* fourth intermediate in the aqueous cleavage of the Ti-O bond of Ti(OH)3-OTi(OH)3 (a cluster model of TiO2) by H2PO4⁻, 3 further explicit waters, etchant at 1 mol/L, a path on which the metal first binds the new group; at this point: with the bond whole and a new group other than water on the metal: B3LYP-D4/C-PCM Ti–O distance to the leaving group 2.332 Å
* second intermediate in the aqueous cleavage of the Ti-O bond of Ti(OH)3-OSi(OH)3 (a cluster model of a silicate of Ti) by HCl, 3 further explicit waters, etchant at 1 mol/L, its parts already together, a path on which the metal first binds the new group; at this point: with the bond whole and a new group other than water on the metal: B3LYP-D4/C-PCM Ti–O distance to the leaving group 2.120 Å, Ti-Cl bond length (entering group) 2.376 Å, angle of the new bond relative to the bond to the leaving group 157 °
* first transition state in the aqueous cleavage of the Ti-O bond of Ti(OH)2F-OTi(OH)3 (a cluster model of TiO2) by H2O2 (keeping its O-O bond), 3 further explicit waters, etchant at 1 mol/L, a path on which the metal first binds the new group; at this point: Ti-O forms: B3LYP-D4/C-PCM Ti–O distance to the leaving group 1.779 Å, unsigned wavenumber of the imaginary mode 62 cm^-1, length of the partially formed Ti-O bond 3.112 Å, angle between the forming bond and the leaving-group bond 76 °
* the first transition state in the aqueous cleavage of the Ti-O bond of Ti(OH)3-OSi(OH)3 (a cluster model of a silicate of Ti) by H3PO4, 3 further explicit waters, etchant at 1 mol/L, a path on which the metal first binds the new group; at this point: Ti-O forms: B3LYP-D4/C-PCM Ti–O distance to the leaving group 1.810 Å, unsigned wavenumber of the imaginary mode 84 cm^-1, length of the partially formed Ti-O bond 2.818 Å, angle between the forming bond and the leaving-group bond 77 °
* second intermediate in the aqueous cleavage of the Ti-O bond of Ti(OH)2F-OTi(OH)3 (a cluster model of TiO2) by HF with H3O⁺, 3 further explicit waters, etchant at 1 mol/L, its parts already together, a path on which the metal first binds the new group; at this point: with the bond whole and a new group other than water on the metal: B3LYP-D4/C-PCM Ti–O distance to the leaving group 2.075 Å
* the second transition state in the aqueous cleavage of the Ti-O bond of TiF3-OTi(OH)3 (a cluster model of TiO2) by HF with H3O⁺, 3 further explicit waters, etchant at 1 mol/L, its parts already together, a path on which the metal first binds the new group; at this point: Ti-O breaks: B3LYP-D4/C-PCM Ti–O distance to the leaving group 2.990 Å, unsigned wavenumber of the imaginary mode 55 cm^-1
* gaseous Ti(OH)3: PBE0-D3(BJ) central-atom-to-ligand Ti-O distance 1.805 Å, intrinsic atomic orbital charge on the central Ti 1.33 e, QTAIM atomic charge q(Ti) at the central atom 1.96 e
* the second intermediate in the aqueous cleavage of the Ti-O bond of Ti(OH)3-OTi(OH)3 (a cluster model of TiO2) by HCl, 3 further explicit waters, etchant at 1 mol/L, its parts already together, a path on which the metal first binds the new group; at this point: with the bond whole and a new group other than water on the metal: B3LYP-D4/C-PCM Ti–O distance to the leaving group 2.093 Å, Ti-Cl bond length (entering group) 2.376 Å, angle of the new bond relative to the bond to the leaving group 83 °
* TiO2 model cluster Ti(OH)3-OTi(OH)3 at the second intermediate of its titanium–oxygen bond cleavage by NH3 in aqueous medium, 3 further explicit waters, etchant at 1 mol/L, a path on which the metal first binds the new group; at this point: with the bond whole and a new group other than water on the metal: B3LYP-D4/C-PCM Ti–O distance to the leaving group 2.039 Å, Ti-N bond length (entering group) 2.215 Å, angle of the new bond relative to the bond to the leaving group 173 °
* the second intermediate in the aqueous cleavage of the Ti-O bond of TiF3-OTi(OH)3 (a cluster model of TiO2) by HF2⁻, 3 further explicit waters, etchant at 1 mol/L, a path on which the metal first binds the new group; at this point: with the bond whole and a new group other than water on the metal: B3LYP-D4/C-PCM Ti–O distance to the leaving group 1.951 Å
* the second transition state in the aqueous cleavage of the Ti-O bond of TiF3-OTi(OH)3 (a cluster model of TiO2) by HF2⁻, 3 further explicit waters, etchant at 1 mol/L, a path on which the metal first binds the new group; at this point: Ti-F forms and H transfer: B3LYP-D4/C-PCM Ti–O distance to the leaving group 1.812 Å, unsigned wavenumber of the imaginary mode 84 cm^-1, length of the partially formed Ti-F bond 2.884 Å, angle between the forming bond and the leaving-group bond 71 °
* TS3 for Ti–O cleavage by HF in the TiO2 cluster model Ti(OH)2F-OTi(OH)3 in aqueous solution, 3 further explicit waters, etchant at 1 mol/L, a path on which the metal first binds the new group; at this point: Ti-O breaks: B3LYP-D4/C-PCM Ti–O distance to the leaving group 3.146 Å, unsigned wavenumber of the imaginary mode 61 cm^-1
* gaseous TiOI, name: iodooxotitanium: ωB97X-D3(BJ) distance between Ti and O 1.603 Å, distance between Ti and I 2.642 Å, ∠I–Ti–O 139 °
* gaseous Ti(OMe)4(AsH3): PBE0-D3(BJ) central-atom-to-ligand Ti-O distance 1.792 Å, central-atom-to-ligand Ti-As distance 3.836 Å, intrinsic atomic orbital charge on the central Ti 1.50 e, QTAIM atomic charge q(Ti) at the central atom 2.32 e
* second TS in the aqueous Ti-O bond-breaking reaction between H3PO4 and the Ti(OH)3-OTi(OH)3 cluster model of TiO2, 3 further explicit waters, etchant at 1 mol/L, a path on which the metal first binds the new group; at this point: Ti-O forms: B3LYP-D4/C-PCM Ti–O distance to the leaving group 1.792 Å, unsigned wavenumber of the imaginary mode 65 cm^-1, length of the partially formed Ti-O bond 3.010 Å, angle between the forming bond and the leaving-group bond 85 °
* third transition state in the aqueous cleavage of the Ti-O bond of Ti(OH)3-OTi(OH)3 (a cluster model of TiO2) by HO2⁻ (keeping its O-O bond), 3 further explicit waters, etchant at 1 mol/L, a path on which the metal first binds the new group; at this point: Ti-O forms and 2 H transfers: B3LYP-D4/C-PCM Ti–O distance to the leaving group 1.781 Å, unsigned wavenumber of the imaginary mode 614 cm^-1, length of the partially formed Ti-O bond 2.023 Å, angle between the forming bond and the leaving-group bond 103 °
* Ti(OH)2F-OTi(OH)3 (TiO2 cluster model) + HF + H3O⁺ at TS1 of aqueous Ti-O bond cleavage, 3 further explicit waters, etchant at 1 mol/L, its parts already together, a path on which the metal first binds the new group; at this point: Ti-F forms and 2 H transfers: B3LYP-D4/C-PCM (remark: the vibrations don't confirm a saddle) Ti–O distance to the leaving group 1.812 Å, unsigned wavenumber of the imaginary mode 20 cm^-1, length of the partially formed Ti-F bond 3.384 Å, angle between the forming bond and the leaving-group bond 70 °
* second saddle point along the reaction coordinate for Ti–O cleavage by HF2⁻ in water (TiO2 modeled as a Ti(OH)2F-OTi(OH)3 cluster), 3 further explicit waters, etchant at 1 mol/L, a path on which the metal first binds the new group; at this point: Ti-F forms: B3LYP-D4/C-PCM Ti–O distance to the leaving group 1.827 Å, unsigned wavenumber of the imaginary mode 70 cm^-1, length of the partially formed Ti-F bond 3.143 Å, angle between the forming bond and the leaving-group bond 77 °
* the third transition state in the aqueous cleavage of the Ti-O bond of Ti(OH)3-OTi(OH)3 (a cluster model of TiO2) by HCl, 3 further explicit waters, etchant at 1 mol/L, its parts already together, a path on which the metal first binds the new group; at this point: Ti-O breaks: B3LYP-D4/C-PCM Ti–O distance to the leaving group 2.877 Å, unsigned wavenumber of the imaginary mode 77 cm^-1
* gas-phase proton-transfer reaction TiF4 + H2O2 → Ti(OOH)F3 + HF: ωB97X-D3(BJ) new Ti–O bond length in the first product 1.84 Å, Mayer bond order of the new Ti-O bond in the first product 1.23, Hirshfeld stockholder charge on the first product's titanium atom 0.73 e, d(H–F) of the new bond in the second product 0.93 Å, Mayer bond order of the second product's new hydrogen–fluorine bond 0.97